At the r2SCAN+rVV10 level, W3Se10 (C2) shows an E_f of -0.4 eV/atom. At the r2SCAN+D4 level, Mo2Si2Te7 (P312) shows an E_f of -0.2 eV/atom. According to r²SCAN, CeTi14Sn4TcO40 (P1) has an E_f of -2.9 eV/atom. At the r²SCAN level, CsAgTe (Pmma) shows an E_f of -0.8 eV/atom. At the r2SCAN+rVV10 level, Cs2CaPt2 (Ibam) shows an E_f of -0.2 eV/atom. At the HSE06+D3 level, ordered RbCuTe0.5S0.5 (Pmma) shows an E_f of -0.7 eV/atom. At the r²SCAN level, NaCrTiO4 (Pmc21) shows an E_f of -2.8 eV/atom. At the r2SCAN0 level, Ba31ScO31N (P4mm) shows an E_f of -2.7 eV/atom. Experimentally, SmAlO3 (Pnma) has a formation enthalpy of -1790 kJ/mol (perovskite, 298 K). According to r²SCAN, SmAlO3 (Pnma) has an E_f of -3.6 eV/atom. According to r²SCAN, ordered CdSn0.5Ge0.5P2 (I-4) has an E_f of -0.2 eV/atom. At the r²SCAN level, TiW4C5 (R-3m) shows an E_f of -0.3 eV/atom. At the r²SCAN level, HfCoRuGa (F-43m) shows an E_f of -0.5 eV/atom. According to r²SCAN, Zr2InC (Cmcm) has an E_f of -0.8 eV/atom. At the r²SCAN level, Y4Ga2SiSb (Cmcm) shows an E_f of -0.9 eV/atom. According to r²SCAN, Ta4Ru (I4/m) has an E_f of -0.3 eV/atom. According to r2SCAN+rVV10, HgIn2Se3S (R-3m) has an E_f of -0.6 eV/atom.